Calculated properties

[ωB97M-V//r2SCAN+rVV10] α-quartz SiO₂(0001) with 9.7 OH per nm², all in geminal Si(OH)2 pairs, etch step (*O)2SiF2 + HF(g) → (*O)SiF3 + *OH (HF breaking the Si-O back bond), cell area 1.44 nm² (remark: not checked against measurements): pre-reaction adsorption energy, negative for a bound state = -0.64 eV, reaction energy relative to the separated reactants = -0.11 eV, reaction energy relative to the separated reactants, at the most favorable site found = -0.37 eV